Calculated properties

Calculations on an O atom (bonded to 3 In and 1 Zn; 2.94 Å from the defect) at an O vacancy holding one H (charge +1; as H on metal; the missing O was bonded to 2 In and 2 Zn; nearest metals Zn at 1.9 Å, In at 2.1 Å, In at 2.2 Å, Zn at 2.3 Å and Zn at 3.0 Å) in a-In-Zn-O (cation ratio In:Zn = 1:1) with LAK on r2SCAN geometries (remark: such values missed their lab check; a learned potential made the glass) yield a quadrupole coupling C_Q of ¹⁷O of -3.39 MHz. Calculations on an O atom (bonded to 2 Ga and 1 Zn; 2.89 Å from the defect) at an O vacancy (charge 0; the missing O was bonded to 3 Ga; nearest metals Ga at 1.5 Å, Ga at 1.7 Å, Ga at 2.5 Å, Ga at 3.3 Å and Ga at 3.5 Å) in amorphous In-Ga-Zn oxide (In:Ga:Zn = 1:4:1) with LAK on r2SCAN geometries (remark: such values missed their lab check; a learned potential made the glass) yield a quadrupole coupling C_Q of ¹⁷O of 4.01 MHz. With LAK on r2SCAN geometries, we obtain for an O atom (bonded to 1 Ga and 3 Zn; 3.64 Å from the defect) at interstitial H (charge -1; as a hydroxyl; nearest metals Zn at 2.4 Å, Zn at 2.5 Å, Ga at 2.6 Å, Zn at 2.7 Å and Ga at 3.2 Å) in amorphous Ga-Zn oxide (Ga:Zn = 1:2) (remark: such values missed their lab check; a learned potential made the glass; the structure isn't a minimum in HSE06; metals trap two of the electrons, and in HSE06 such forms are almost never as stable as charge +1; includes a lasting rearrangement of the glass) a quadrupole coupling C_Q of ¹⁷O of 2.84 MHz. Calculations on an O atom (of a hydroxyl; neighbours In at 2.12 Å (which has 6 O), In at 2.28 Å (5 O); H at 0.984 Å; 0.98 Å from the defect) at interstitial H (charge -1; as a hydroxyl; nearest metals Ga at 2.4 Å, In at 2.5 Å, In at 2.6 Å, Ga at 2.9 Å and In at 3.1 Å) in amorphous In-Ga-Zn-O (In:Ga:Zn = 3:1:1) with LAK on r2SCAN geometries (remark: such values missed their lab check; a learned potential made the glass; it may ionize in a larger cell; metals trap two of the electrons, and in HSE06 such forms are almost never as stable as charge +1; includes a lasting rearrangement of the glass; the sign means little, as η is near 1) yield a quadrupole coupling C_Q of ¹⁷O of -4.74 MHz and a field-gradient asymmetry η of 0.84. Calculations on an O atom (bonded to 1 In and 3 Zn; 2.89 Å from the defect) at interstitial H (charge -1; as a hydroxyl; nearest metals Zn at 2.4 Å, In at 2.4 Å, Zn at 2.4 Å, In at 2.5 Å and Zn at 2.9 Å) in amorphous In-Ga-Zn-O (In:Ga:Zn = 5:1:6) with LAK on r2SCAN geometries (remark: such values missed their lab check; a learned potential made the glass; the structure isn't a minimum in HSE06; it may ionize in a larger cell; metals trap two of the electrons, and in HSE06 such forms are almost never as stable as charge +1) yield a quadrupole coupling C_Q of ¹⁷O of 1.49 MHz. Calculations on an O atom (bonded to 2 In and 1 Ga at 1.84 to 2.13 Å) in a-In-Ga-O (cation ratio In:Ga = 2:1) (sample 7, generated by quenching, no defect introduced) with r2SCAN with semicore states (remark: such values missed their lab check; a learned potential made the glass) yield a quadrupole coupling C_Q of ¹⁷O of 4.26 MHz. Calculations on an O atom (bonded to 3 In and 1 Zn at 2.13 to 2.23 Å) in amorphous In-Zn oxide (In:Zn = 2:1) (defect-free, quenched sample 8) with LAK on r2SCAN geometries (remark: such values missed their lab check; a learned potential made the glass) yield a quadrupole coupling C_Q of ¹⁷O of -1.56 MHz. Calculations on an O atom (bonded to 1 In and 2 Ga; 2.50 Å from the defect) at an O vacancy (charge +2; the missing O was bonded to 1 In and 3 Ga; nearest metals Ga at 1.8 Å, Ga at 2.3 Å, In at 2.8 Å, Ga at 3.2 Å and Ga at 3.5 Å) in a-In-Ga-O (cation ratio In:Ga = 1:2) with HSE06 on r2SCAN geometries (remark: such values missed their lab check; a learned potential made the glass) yield a quadrupole coupling C_Q of ¹⁷O of 4.39 MHz. With HSE06 on r2SCAN geometries, we obtain for an O atom (bonded to 3 Ga; 3.80 Å from the defect) at an O vacancy (charge 0; the missing O was bonded to 1 In and 2 Ga; nearest metals Ga at 1.6 Å, Ga at 2.1 Å, In at 2.2 Å, Ga at 3.0 Å and Ga at 3.3 Å) in a-In-Ga-O (cation ratio In:Ga = 1:5) (remark: such values missed their lab check; a learned potential made the glass) a quadrupole coupling C_Q of ¹⁷O of 5.03 MHz. Calculations on an O atom (bonded to 4 Zn at 1.98 to 2.14 Å) in a-In-Zn-O (cation ratio In:Zn = 1:5) (sample 5, generated by quenching, no defect introduced) with r2SCAN with semicore states (remark: such values missed their lab check; a learned potential made the glass; the sign means little, as η is near 1) yield a quadrupole coupling C_Q of ¹⁷O of -3.43 MHz. Calculations on an O atom (bonded to 3 In and 1 Zn at 2.09 to 2.18 Å) in amorphous In-Ga-Zn-O (In:Ga:Zn = 3:2:1) (sample 8, generated by quenching, no defect introduced) with LAK on r2SCAN geometries (remark: such values missed their lab check; a learned potential made the glass) yield a quadrupole coupling C_Q of ¹⁷O of 2.18 MHz. With LAK on r2SCAN geometries, we obtain for an O atom (neighbours Ga at 1.87 Å (which has 4 O), Ga at 1.89 Å (4 O), Ga at 2.04 Å (5 O); 3.32 Å from the defect) at an O vacancy with one H 2.5 Å away (charge -1; as H on metal; the missing O was bonded to 2 Ga and 2 Zn; the metals nearest to the vacant site are Zn at 1.6 Å, Ga at 2.1 Å, Ga at 2.2 Å, Zn at 2.4 Å and Ga at 3.6 Å) in a-Ga-Zn-O (cation ratio Ga:Zn = 2:1) (remark: such values missed their lab check; a learned potential made the glass; metals trap two of the electrons) a quadrupole coupling C_Q of ¹⁷O of 5.30 MHz and a field-gradient asymmetry η of 0.14. Calculations on an O atom (neighbours Zn at 1.89 Å (which has 4 O), Zn at 1.96 Å (4 O), In at 2.14 Å (5 O); 2.31 Å from the defect) at an O vacancy (charge +2; the missing O was bonded to 2 In and 2 Zn; nearest metals Zn at 2.3 Å, In at 2.3 Å, In at 2.3 Å, Zn at 2.8 Å and Zn at 3.2 Å) in amorphous In-Ga-Zn-O (In:Ga:Zn = 1:1:2) with DFT (r2SCAN) (remark: such values missed their lab check; a learned potential made the glass) yield a quadrupole coupling C_Q of ¹⁷O of 3.38 MHz and a field-gradient asymmetry η of 0.28. Calculations on an O atom (bonded to 3 Ga; to 4 Ga without the defect; 3.94 Å from the defect) at two interstitial H from a split H2 (charge 0; as one H on metal and a hydroxyl; the metals nearest to either H are Ga at 1.6 Å, Ga at 2.4 Å, Ga at 2.5 Å, Zn at 2.8 Å and Ga at 3.0 Å) in a-Ga-Zn-O (cation ratio Ga:Zn = 5:1) with DFT (r2SCAN) (remark: such values missed their lab check; a learned potential made the glass) yield a quadrupole coupling C_Q of ¹⁷O of 4.25 MHz and a field-gradient asymmetry η of 0.09. Calculations on an O atom (neighbours In at 2.08 Å (which has 5 O), Ga at 2.11 Å (5 O), In at 2.14 Å (5 O), Zn at 2.14 Å (4 O); 2.79 Å from the defect) at an O vacancy (charge +2; the missing O was bonded to 1 In, 1 Ga and 1 Zn; nearest metals Zn at 2.3 Å, In at 2.4 Å, Ga at 2.6 Å, In at 3.0 Å and In at 3.2 Å) in amorphous In-Ga-Zn oxide (In:Ga:Zn = 2:3:1) with DFT (r2SCAN) (remark: such values missed their lab check; a learned potential made the glass; includes a lasting rearrangement of the glass) yield a quadrupole coupling C_Q of ¹⁷O of 2.13 MHz and a field-gradient asymmetry η of 0.78. Calculations on an O atom (bonded to 4 In; 3.91 Å from the defect) at interstitial H (charge -1; as a hydroxyl; nearest metals In at 2.5 Å, In at 2.5 Å, Zn at 2.5 Å, In at 2.8 Å and In at 3.0 Å) in amorphous In-Ga-Zn oxide (In:Ga:Zn = 4:1:1) with LAK on r2SCAN geometries (remark: such values missed their lab check; a learned potential made the glass; metals trap two of the electrons, and in HSE06 such forms are almost never as stable as charge +1; includes a lasting rearrangement of the glass) yield a quadrupole coupling C_Q of ¹⁷O of 1.90 MHz.